DFT results

With r2SCAN, we obtain for ZrPdAu (I4mm) a Re(ε) at 633 nm of 16 and an imaginary part of the dielectric constant at a wavelength of 633 nm of 14.

Calculations on La₈Si₅As (I4̄) with r2SCAN yield a Re(ε) at 633 nm of 5.6 and an imaginary part of the dielectric constant at a wavelength of 633 nm of 14.